Simulation summary

1. KNaTeO3·3H2O (P31c): r2SCAN shifted to the HSE06 gap no(589 nm) 1.70, refractive index at 589 nm for light polarized along c 1.62